Computed values

DFT (r2SCAN) predicts that TiTa4Mo (C2/m, #12) has an elastic modulus c11 of 290 GPa, an elastic modulus c12 of 156 GPa, an elastic modulus c13 of 148 GPa, an elastic modulus c22 of 296 GPa, an elastic modulus c23 of 141 GPa and an elastic modulus c33 of 271 GPa.
r2SCAN+rVV10 gives AuRhTe4 (P2/m, #10) a (ρλ)_max (worst transport axis) of 124 ×10⁻¹⁶ Ω m².